Simulation summary

When Li on C's site in C in Fd-3m (neutral, 3 unpaired electrons, 1e20 defects/cm³) is calculated with r2SCAN + T-matrix and Boltzmann transport (remark: this method missed its lab check; leaves out scattering by the defect's spin or reorientation; rough, as an atom is too loosely held to be harmonic), the relative lowering of the 300 K lattice thermal conductivity is 77 % and the defect-induced thermal resistivity at 300 K is 1.4 m K/kW.
When Pt on C's site in 4H-SiC in P63mc (4H polytype, quasi-cubic (k) C site, neutral, 1e20 defects/cm³, averaged over directions) is calculated with r2SCAN + T-matrix and Boltzmann transport (remark: this method missed its lab check), the relative lowering of the 300 K lattice thermal conductivity is 74 % and the defect-induced thermal resistivity at 300 K is 6.5 m K/kW.
We ran HSE06 (partly with r2SCAN force constants) + T-matrix and Boltzmann transport on Ru on the Ga site in gallium monoarsenide (charge +1, no free-carrier scattering, 1e20 defects/cm³) (remark: the same calculation in r2SCAN missed its lab check on dopants that give free carriers; the defect's scattering is probably a little low; from a small supercell, whose images affect the defect strongly) and found that its relative lowering of the 300 K lattice thermal conductivity is 17 % and its defect-induced thermal resistivity at 300 K is 4.5 m K/kW.
When Pd on the Al site in sapphire (aluminium oxide) (charge +1, no free-carrier scattering, 1e20 defects/cm³, averaged over directions) is calculated with PBEsol (partly with r2SCAN force constants) + T-matrix and Boltzmann transport (remark: the same calculation in r2SCAN missed its lab check on dopants that give free carriers; the defect's scattering is probably a little low), the relative lowering of the 300 K lattice thermal conductivity is 21 % and the defect-induced thermal resistivity at 300 K is 7.1 m K/kW.
When C on the B site in c-boron monophosphide (charge +1, no free-carrier scattering, 1e20 defects/cm³) is calculated with HSE06 (partly with r2SCAN force constants) + T-matrix and Boltzmann transport (remark: the same calculation in r2SCAN missed its lab check on dopants that give free carriers), the relative lowering of the 300 K lattice thermal conductivity is 6.5 % and the defect-induced thermal resistivity at 300 K is 0.13 m K/kW.
We ran HSE06 (partly with r2SCAN force constants) + T-matrix and Boltzmann transport on As on the Ga site in alpha-gallia in R-3c (neutral, 1e20 defects/cm³, averaged over directions) (remark: the same calculation in r2SCAN missed its lab check; may not be converged in the phonon mesh) and found that its relative lowering of the 300 K lattice thermal conductivity is 16 % and its defect-induced thermal resistivity at 300 K is 13 m K/kW.
When vanadium on the Sn site in rutile tin(IV) oxide in P42/mnm (charge +1, no free-carrier scattering, 1e20 defects/cm³, averaged over directions) is calculated with HSE06 (partly with r2SCAN force constants) + T-matrix and Boltzmann transport (remark: the same calculation in r2SCAN missed its lab check on dopants that give free carriers; the defect's scattering is probably a little low; the change in the bonds probably reaches beyond the atoms calculated; rough, as an atom is too loosely held to be harmonic), the relative lowering of the 300 K lattice thermal conductivity is 23 % and the defect-induced thermal resistivity at 300 K is 6.4 m K/kW.
When P on the Al site in aluminium nitride (charge +2, no free-carrier scattering, 1e20 defects/cm³, averaged over directions) is calculated with r2SCAN + T-matrix and Boltzmann transport (remark: this method missed its lab check on dopants that give free carriers; the defect's scattering is probably a little low), the relative lowering of the 300 K lattice thermal conductivity is 24 % and the defect-induced thermal resistivity at 300 K is 0.93 m K/kW.
We ran PBEsol (partly with r2SCAN force constants) + T-matrix and Boltzmann transport on a Sb substitutional in elemental silicon (charge +1, no free-carrier scattering, 1e20 defects/cm³) (remark: the same calculation in r2SCAN missed its lab check on dopants that give free carriers) and found that its relative lowering of the 300 K lattice thermal conductivity is 51 % and its defect-induced thermal resistivity at 300 K is 8.1 m K/kW.
We ran PBEsol (partly with r2SCAN force constants) + T-matrix and Boltzmann transport on Ge on the In site in indium monoarsenide (charge +1, no free-carrier scattering, 1e20 defects/cm³) (remark: the same calculation in r2SCAN missed its lab check on dopants that give free carriers; the defect's scattering is probably a little low; the host's gap nearly or wholly closes in this functional) and found that its relative lowering of the 300 K lattice thermal conductivity is 21 % and its defect-induced thermal resistivity at 300 K is 13 m K/kW.
When O on the P site in indium monophosphide (charge -1, no free-carrier scattering, 1e20 defects/cm³) is calculated with HSE06 (partly with r2SCAN force constants) + T-matrix and Boltzmann transport (remark: the same calculation in r2SCAN missed its lab check on dopants that give free carriers; the defect's scattering is probably a little low; from a small supercell, whose images affect the defect strongly), the relative lowering of the 300 K lattice thermal conductivity is 58 % and the defect-induced thermal resistivity at 300 K is 19 m K/kW.